formula & symmetry & case & functional & remark & result \\
\hline
gas-phase conversion of SiCl$_4$ to SiH$_3$SiCl$_3$ via silylation by Si$_2$H$_6$ with release of SiH$_3$Cl & - & - & ωB97M-V//ωB97X-D3(BJ) & - & Eckart tunnelling correction κ for the highest-energy TS at 100 °C 1; Eckart tunnelling correction κ for the highest-energy TS at 200 °C 1; Eckart tunnelling correction κ for the highest-energy TS at 300 °C 1; Eckart tunnelling correction κ for the highest-energy TS at 400 °C 1 \\
product complex of the gas-phase reaction Si(CH3)3(N(CH3)2) + HOSiH2OSiH2OH → Si(CH3)3(OSiH2OSiH2OH) + HN(CH3)2 & - & singlet; path: proton relay through the neighboring OH; second reactant: a molecular model of a pair of neighbouring silanols; surface modeled: silica & ωB97X-D3(BJ) & - & entropy difference ΔS vs. free reactants (298 K, 1 bar) -190.8 J/(mol K); sum of Hirshfeld charges on the atoms of the first reactant 0.25 e \\
amorphous InGaZnO$_4$ generated with a cooling rate of 3 K/ps & - & Ga atom (neighbours O at 1.85, 1.87 and 1.87 Å; nearest metal Ga at 3.15 Å; 1.87 Å from the defect) with the most spin in its sphere at an O vacancy (charge +1; the missing O was bonded to 1 In, 1 Ga and 1 Zn; nearest metals Ga at 1.9 Å, In at 2.1 Å, Zn at 2.2 Å, Ga at 3.6 Å and Ga at 3.7 Å) & LAK on r2SCAN geometries & a learned potential made the glass; this form is never the stable one in HSE06 & s-channel spin population in the atom's projector augmented-wave sphere 0.128 electrons; p-projected spin density integrated over the atomic PAW sphere 0.108 electrons; d contribution to the atomic spin moment inside the PAW sphere 0.001 electrons \\
orthorhombic ScSi & Cmcm & (111) facet, outer planes as cut: Sc/Si/Si/Sc at depths of 0.0/0.1/1.9/2.0 Å, axes: 4.0 × 9.9 × 3.7 Å & r2SCAN+rVV10//rev-vdW-DF2 & not checked against measurements & surface energy σ 2.12 J m-2 \\
HfO2 & Pca21 & Sc on Hf's site & DD-RSH-CAM & - & closest scandium–oxygen distance, charge state +1 2.00 angstrom; off-center displacement of Sc (charge state +1) 0.29 angstrom; closest scandium–oxygen distance, charge state -1 2.05 angstrom; off-center displacement of Sc (charge state -1) 0.03 angstrom \\
the reaction Si2Cl6* → 2 SiCl3* on Si-terminated NbSi2(10-12) & - & - & harmonic transition-state theory on RPBE//rev-vdW-DF2 & the path may rise further; only an estimate, as no saddle converged & log10 of the backward rate constant in site⁻¹ s⁻¹ at 300 °C and unit coverages 1.0; log₁₀ of the surface reaction probability per collision from the gas phase at 300 °C -14.8 \\
dissociative electron attachment to gas-phase H$_2$NO yielding HNO⁻ + H & - & - & ωB97M-V//ωB97X-D3(BJ) & not checked against measurements & thermochemical reaction threshold ΔE(0 K) 2.39 eV \\
amorphous SiO2 with 4.1 OH per nm² & - & reaction C8H11O2Si* + H2 → C8H12O2Si + H* at a full inhibitor layer of trimethoxy(phenyl)silane (bound by SiPh(OMe)3 + H* → SiC8H11O2* + CH4O; 2.1 per nm²), 1.45 nm² cell, gas at 10 Pa & transition-state theory on rev-vdW-DF2//r2SCAN+rVV10 & r2SCAN+rVV10 missed its lab check on layers' densities and losses; one patch of a glass that a learned potential made; the slab has a lower form & Arrhenius activation energy of the reaction from the adsorbed state at 250 °C 2.50 eV; common logarithm of the forward reaction rate coefficient (per second, from the adsorbed state) at 250 °C -15.0; log10 of the reverse rate constant in s⁻¹ at 250 °C -0.1; log10 of the reactive sticking coefficient at 250 °C -27.4 \\